Computed values

According to r2SCAN, interstitial H in amorphous InGaZnO4 (charge -1, as a hydroxyl whose O is bonded to Ga at 1.97 Å, In at 2.15 Å, with the next O 1.82 Å from H) (remark: a learned potential made the glass; this method's wavenumbers just missed their lab check) has a harmonic O-H stretch wavenumber of 3488 cm-1, a O-H bond length of 0.975 Å and a Bader charge of H of 0.58 e.
At the r2SCAN level, hydrogen interstitial defect in amorphous In-Ga-Zn oxide of metal composition In:Ga:Zn = 4:1:1 (charge -1, as a hydroxyl whose O is bonded to Ga at 1.94 Å, In at 2.20 Å, In at 2.32 Å, with the next O 1.58 Å from H) (remark: a learned potential made the glass; this method's wavenumbers just missed their lab check) shows a harmonic O-H stretch wavenumber of 2667 cm-1, a O-H bond length of 1.019 Å and a Bader charge of H of 0.63 e.
According to r2SCAN, interstitial H in amorphous In-Ga-Zn oxide (In:Ga:Zn = 2:1:2) (charge -1, as a hydroxyl whose O is bonded to Zn at 1.92 Å, In at 2.46 Å, In at 2.59 Å, with the next O 1.73 Å from H) (remark: a learned potential made the glass; this method's wavenumbers just missed their lab check) has a harmonic O-H stretch wavenumber of 3192 cm-1, a O-H bond length of 0.992 Å and a Bader charge of H of 0.62 e.
According to r2SCAN, hydrogen interstitial defect in amorphous In-Ga-Zn oxide of metal composition In:Ga:Zn = 1:1:4 (charge +1, as a hydroxyl whose O is bonded to Zn at 2.01 Å, Zn at 2.12 Å, In at 2.14 Å, with the next O 1.57 Å from H) (remark: a learned potential made the glass; this method's wavenumbers just missed their lab check) has a harmonic O-H stretch wavenumber of 2799 cm-1, a O-H bond length of 1.011 Å and a Bader charge of H of 0.61 e.
According to r2SCAN, hydrogen interstitial defect in amorphous In-Ga-Zn oxide of metal composition In:Ga:Zn = 3:2:1 (charge -1, as a hydroxyl whose O is bonded to In at 2.22 Å, In at 2.23 Å, with the next O 2.11 Å from H) (remark: a learned potential made the glass; this method's wavenumbers just missed their lab check) has a harmonic O-H stretch wavenumber of 3679 cm-1, a O-H bond length of 0.969 Å and a Bader charge of H of 0.58 e.
According to r2SCAN, H_i in a-Ga-Zn-O (Ga:Zn = 1:1) (charge -1, as a hydroxyl whose O is bonded to Ga at 1.93 Å, Zn at 2.04 Å, with the next O 1.69 Å from H) (remark: a learned potential made the glass; this method's wavenumbers just missed their lab check) has a harmonic O-H stretch wavenumber of 3302 cm-1, a O-H bond length of 0.984 Å and a Bader charge of H of 0.62 e.
According to r2SCAN, hydrogen interstitial defect in amorphous In-Ga-Zn oxide of metal composition In:Ga:Zn = 2:3:1 (charge -1, as a hydroxyl whose O is bonded to Ga at 1.95 Å, In at 2.18 Å, In at 2.51 Å, with the next O 1.91 Å from H) (remark: a learned potential made the glass; this method's wavenumbers just missed their lab check) has a harmonic O-H stretch wavenumber of 3413 cm-1, a O-H bond length of 0.982 Å and a Bader charge of H of 0.61 e.
According to r2SCAN, hydrogen interstitial defect in amorphous In-Ga-Zn oxide of metal composition In:Ga:Zn = 1:4:1 (charge -1, as a hydroxyl whose O is bonded to Ga at 1.94 Å, In at 2.36 Å, with the next O 2.43 Å from H) (remark: a learned potential made the glass; this method's wavenumbers just missed their lab check) has a harmonic O-H stretch wavenumber of 3699 cm-1, a O-H bond length of 0.968 Å and a Bader charge of H of 0.57 e.
According to r2SCAN, amorphous In2O3 containing an H_i defect (charge +1, as a hydroxyl whose O is bonded to In at 2.18 Å, In at 2.19 Å, In at 2.29 Å, with the next O 1.64 Å from H) (remark: a learned potential made the glass; this method's wavenumbers just missed their lab check) has a harmonic O-H stretch wavenumber of 2956 cm-1, a O-H bond length of 1.001 Å and a Bader charge of H of 0.62 e.
According to r2SCAN, hydrogen interstitial defect in amorphous In-Ga-Zn oxide of metal composition In:Ga:Zn = 1:2:1 (charge +1, as a hydroxyl whose O is bonded to In at 2.12 Å, In at 2.31 Å, with the next O 2.31 Å from H) (remark: a learned potential made the glass; this method's wavenumbers just missed their lab check) has a harmonic O-H stretch wavenumber of 3733 cm-1, a O-H bond length of 0.967 Å and a Bader charge of H of 0.58 e.
At the r2SCAN level, interstitial H in amorphous In-Zn oxide (In:Zn = 5:1) (charge -1, as a hydroxyl whose O is bonded to In at 2.22 Å, In at 2.29 Å, In at 2.40 Å, with the next O 2.27 Å from H) (remark: a learned potential made the glass; this method's wavenumbers just missed their lab check) shows a harmonic O-H stretch wavenumber of 3608 cm-1, a O-H bond length of 0.972 Å and a Bader charge of H of 0.55 e.
According to r2SCAN, interstitial H in amorphous Ga-Zn oxide (Ga:Zn = 5:1) (charge +1, as a hydroxyl whose O is bonded to Ga at 1.87 Å, Ga at 2.19 Å, with the next O 2.2 Å from H) (remark: a learned potential made the glass; this method's wavenumbers just missed their lab check) has a harmonic O-H stretch wavenumber of 3633 cm-1, a O-H bond length of 0.972 Å and a Bader charge of H of 0.59 e.
At the r2SCAN level, hydrogen interstitial defect in amorphous In-Ga-Zn oxide of metal composition In:Ga:Zn = 3:1:2 (charge +1, as a hydroxyl whose O is bonded to Ga at 1.92 Å, Zn at 2.07 Å, In at 2.52 Å, with the next O 1.72 Å from H) (remark: a learned potential made the glass; this method's wavenumbers just missed their lab check) shows a harmonic O-H stretch wavenumber of 3202 cm-1, a O-H bond length of 0.992 Å and a Bader charge of H of 0.62 e.
According to r2SCAN, interstitial H in amorphous In-Ga oxide (In:Ga = 1:1) (charge -1, as a hydroxyl whose O is bonded to Ga at 2.01 Å, In at 2.13 Å, In at 2.44 Å, with the next O 1.77 Å from H) (remark: a learned potential made the glass; this method's wavenumbers just missed their lab check) has a harmonic O-H stretch wavenumber of 3330 cm-1, a O-H bond length of 0.982 Å and a Bader charge of H of 0.59 e.
According to r2SCAN, H_i in a-In-Sn-O (In:Sn = 9:1) (charge -1, as a hydroxyl whose O is bonded to In at 2.14 Å, In at 2.17 Å, In at 2.63 Å, with the next O 2.32 Å from H) (remark: a learned potential made the glass; this method's wavenumbers just missed their lab check) has a harmonic O-H stretch wavenumber of 3741 cm-1, a O-H bond length of 0.966 Å and a Bader charge of H of 0.58 e.
According to r2SCAN, H_i in a-In-Ga-O (In:Ga = 2:1) (charge +1, as a hydroxyl whose O is bonded to Ga at 1.99 Å, Ga at 2.01 Å, In at 2.31 Å, with the next O 1.49 Å from H) (remark: a learned potential made the glass; this method's wavenumbers just missed their lab check) has a harmonic O-H stretch wavenumber of 2601 cm-1, a O-H bond length of 1.022 Å and a Bader charge of H of 0.63 e.